DFT results

crystal; case; method; remark; harmonic ΔG_ads at 200 °C, 10 Pa [eV]; harmonic ΔG_ads at 300 °C, 10 Pa [eV]; harmonic ΔG_ads at 400 °C, 10 Pa [eV]
Ru(cymene)(tmm) adsorbed on Ru(0001); cymene: p-cymene, tmm: trimethylenemethane; optB88-vdW//rev-vdW-DF2; the same calculation in rev-vdW-DF2 missed its lab check on binding energies; -0.39; -0.09; 0.20
SiHBr3 adsorbate on the silicon-terminated (111) face of TiSi2 in the C54 structure; -; r2SCAN+rVV10//rev-vdW-DF2; "the same calculation in rev-vdW-DF2 missed its lab check on binding energies; some starts fell apart, so it may be short-lived"; 0.83; 1.08; 1.33
CH3CHCH2 adsorbed on N/Ti-terminated TiN(100); -; optB88-vdW//rev-vdW-DF2; the same calculation in rev-vdW-DF2 missed its lab check on binding energies; 0.59; 0.83; 1.07
adsorbed SiBr3N(CH3)2 on Si-terminated tetragonal WSi2(112); -; rev-vdW-DF2; this method missed its lab check on binding energies; 0.47; 0.77; 1.07
Al(Me-amd)I2 adsorbed on Al-terminated θ-CuAl2(001); Me-amd: N,N'-dimethylacetamidinate; rev-vdW-DF2; this method missed its lab check on binding energies; -0.35; 0.01; 0.37
C2H4 adsorbed on tetragonal MoSi2(110) with mixed Mo/Si termination; -; rev-vdW-DF2; this method missed its lab check on binding energies; 0.01; 0.28; 0.54
Al(CH3)2F/Mo(111); -; r2SCAN+rVV10//rev-vdW-DF2; the same calculation in rev-vdW-DF2 missed its lab check on binding energies; -2.15; -1.86; -1.57
Al(N(CH3)2)2(MeCp) adsorbed on Al/Sc-terminated Al3Sc(111); -; rev-vdW-DF2; this method missed its lab check on binding energies; -0.52; -0.17; 0.17